First-principles data

gas-phase dissociative electron attachment e⁻ + Si(allyl)Me3 → Si(allyl)Me2 + CH3⁻
functional: r²SCAN-D4//ωB97X-D3(BJ)
remark: not checked against measurements
thermodynamic threshold energy at 0 K: 3.60 eV

gas-phase dissociative electron attachment e⁻ + MgCpH → MgH + Cp⁻
functional: r²SCAN-D4//ωB97X-D3(BJ)
remark: not checked against measurements
thermodynamic threshold energy at 0 K: 1.82 eV

gas-phase dissociative electron attachment e⁻ + GeMeI → GeI⁻ + CH3
functional: B2GP-PLYP-D3(BJ)//ωB97X-D3(BJ)
remark: not checked against measurements
thermodynamic threshold energy at 0 K: 1.14 eV

gas-phase dissociative electron attachment e⁻ + GaMe2(CH2tBu) → GaMe2 + CH2tBu⁻
functional: B2GP-PLYP-D3(BJ)//ωB97X-D3(BJ)
remark: not checked against measurements
thermodynamic threshold energy at 0 K: 3.07 eV

gas-phase electron-impact dissociative ionization WO + e⁻ → O⁺ + W + 2e⁻
functional: r²SCAN-D4//ωB97X-D3(BJ)
remark: not checked against measurements; includes a large, rough spin-orbit shift; a ground state's spin is unsure
thermodynamic threshold energy at 0 K: 20.62 eV

dissociative electron capture by gaseous GeFCl3 to give GeFCl2 + Cl⁻
functional: ωB97M-V//ωB97X-D3(BJ)
remark: not checked against measurements
thermodynamic threshold energy at 0 K: 0.25 eV

dissociative ionization of gaseous BH2(NH2) into BH(NH2) + H⁺ + 2 e⁻ by electron impact
functional: CCSD(T)//ωB97X-D3(BJ)
remark: not checked against measurements
thermodynamic threshold energy at 0 K: 18.12 eV

gas-phase dissociative electron attachment e⁻ + GeMe3F → GeMe3⁻ + F
functional: r²SCAN-D4//ωB97X-D3(BJ)
remark: not checked against measurements
thermodynamic threshold energy at 0 K: 4.56 eV

gas-phase dissociative ionization e⁻ + TiF2(NMe2) → TiF2⁺ + NMe2 + 2 e⁻
functional: B2GP-PLYP-D3(BJ)//ωB97X-D3(BJ)
remark: not checked against measurements
thermodynamic threshold energy at 0 K: 11.61 eV

dissociative electron ionisation of isolated Au(PH3) (products: Au⁺, PH3, 2 e⁻)
functional: ωB97M-V//ωB97X-D3(BJ)
remark: not checked against measurements; unsure, as CCSD(T) disagrees
thermodynamic threshold energy at 0 K: 9.63 eV

gas-phase dissociative ionization e⁻ + GeCl2(NEt2) → GeCl2⁺ + NEt2 + 2 e⁻
functional: B2GP-PLYP-D3(BJ)//ωB97X-D3(BJ)
remark: not checked against measurements
thermodynamic threshold energy at 0 K: 11.40 eV

gas-phase dissociative electron attachment e⁻ + iPrNH2 → (CH3)2CNH2⁻ + H, parent molecule: isopropylamine
functional: r²SCAN-D4//ωB97X-D3(BJ)
remark: not checked against measurements
thermodynamic threshold energy at 0 K: 3.94 eV

gas-phase dissociative electron attachment e⁻ + SnEt2 → SnEt⁻ + C2H5
functional: CCSD(T)//ωB97X-D3(BJ)
remark: not checked against measurements
thermodynamic threshold energy at 0 K: 1.22 eV

dissociative ionization of gaseous SnCl2(OH)2 by electron impact to give SnCl2(OH) + OH⁺ + 2 e⁻
functional: PBE0-D3(BJ)//ωB97X-D3(BJ)
remark: not checked against measurements
thermodynamic threshold energy at 0 K: 16.44 eV

dissociative electron ionisation of an isolated ScCl3(C2H4) molecule into ScCl2(C2H4)⁺, atomic chlorine and 2 outgoing electrons
functional: ωB97M-V//ωB97X-D3(BJ)
remark: not checked against measurements
thermodynamic threshold energy at 0 K: 11.64 eV

gas-phase ion-pair formation e⁻ + NMe2 → NMe⁺ (rearranged) + CH3⁻ + e⁻, parent molecule: dimethylaminyl radical
functional: PBE0-D3(BJ)//ωB97X-D3(BJ)
remark: not checked against measurements
thermodynamic threshold energy at 0 K: 10.78 eV

gas-phase dissociative electron attachment e⁻ + TeHPh → TeH + Ph⁻
functional: B2GP-PLYP-D3(BJ)//ωB97X-D3(BJ)
remark: not checked against measurements
thermodynamic threshold energy at 0 K: 1.66 eV

gas-phase dissociative electron attachment e⁻ + SiHMeCl → SiHCl⁻ + CH3
functional: ωB97M-V//ωB97X-D3(BJ)
remark: not checked against measurements
thermodynamic threshold energy at 0 K: 1.30 eV

dissociative electron ionisation of an isolated AuCl(C2H4) molecule into AuCl⁺, neutral C2H4 and 2 outgoing electrons
functional: B2GP-PLYP-D3(BJ)//ωB97X-D3(BJ)
remark: not checked against measurements
thermodynamic threshold energy at 0 K: 12.57 eV

the gas-phase dissociative electron attachment e⁻ + InCl2(OMe) → InCl(OMe)⁻ + Cl
functional: CCSD(T)//ωB97X-D3(BJ)
remark: not checked against measurements
thermodynamic threshold energy at 0 K: 0.70 eV

gas-phase dissociative ionization e⁻ + W(CO)4(SMe2) → W(CO)3(SMe2)⁺ + CO + 2 e⁻
functional: B2GP-PLYP-D3(BJ)//ωB97X-D3(BJ)
remark: not checked against measurements
thermodynamic threshold energy at 0 K: 9.37 eV

dissociative ionization of gaseous IrCl3(OH) into IrCl2(OH) + Cl⁺ + 2 e⁻ by electron impact
functional: r²SCAN-D4//ωB97X-D3(BJ)
remark: not checked against measurements; a ground state's spin is unsure
thermodynamic threshold energy at 0 K: 15.89 eV

gas-phase ion-pair formation e⁻ + SnH3(SiMe3) → SnH2(SiMe3)⁺ + H⁻ + e⁻
functional: B2GP-PLYP-D3(BJ)//ωB97X-D3(BJ)
remark: not checked against measurements
thermodynamic threshold energy at 0 K: 9.11 eV

electron-induced dipolar dissociation of gaseous BH2(SiH3) into H⁻ and BH(SiH3)⁺
functional: CCSD(T)//ωB97X-D3(BJ)
remark: not checked against measurements
thermodynamic threshold energy at 0 K: 11.08 eV

gas-phase dissociative ionization e⁻ + MoCp2(OH)2 → MoCp(OH)2⁺ + Cp + 2 e⁻
functional: PBE0-D3(BJ)//ωB97X-D3(BJ)
remark: not checked against measurements; a ground state's spin is unsure
thermodynamic threshold energy at 0 K: 8.65 eV

gas-phase dissociative ionization e⁻ + GeMe(OMe)3 → Ge(OMe)3 + CH3⁺ + 2 e⁻
functional: r²SCAN-D4//ωB97X-D3(BJ)
remark: not checked against measurements
thermodynamic threshold energy at 0 K: 13.25 eV

the gas-phase dissociative ionization e⁻ + tBuNH2 → CH3C(CH2)(CH3)NH2 + H⁺ + 2 e⁻, parent molecule: tert-butylamine
functional: PBE0-D3(BJ)//ωB97X-D3(BJ)
thermodynamic threshold energy at 0 K: 17.79 eV

the gas-phase ion-pair formation e⁻ + InBr3(SMe2) → InBr3⁻ + Me2S⁺ + e⁻
functional: ωB97M-V//ωB97X-D3(BJ)
remark: not checked against measurements
thermodynamic threshold energy at 0 K: 7.22 eV

dissociative electron capture by gaseous NH3 to give NH2 + H⁻
functional: B2GP-PLYP-D3(BJ)//ωB97X-D3(BJ)
remark: not checked against measurements
thermodynamic threshold energy at 0 K: 3.94 eV

gas-phase dissociative ionization e⁻ + HfEtCl2 → HfCl2 + C2H5⁺ + 2 e⁻
functional: B2GP-PLYP-D3(BJ)//ωB97X-D3(BJ)
remark: not checked against measurements; spin-contaminated
thermodynamic threshold energy at 0 K: 11.00 eV

dissociative electron attachment to gas-phase SiCl(OH)3 yielding Si(OH)3⁻ + Cl
functional: B2GP-PLYP-D3(BJ)//ωB97X-D3(BJ)
remark: not checked against measurements
thermodynamic threshold energy at 0 K: 3.76 eV

dissociative electron capture by gaseous CClBrI to give CBrI + Cl⁻
functional: CCSD(T)//ωB97X-D3(BJ)
remark: not checked against measurements
thermodynamic threshold energy at 0 K: -0.60 eV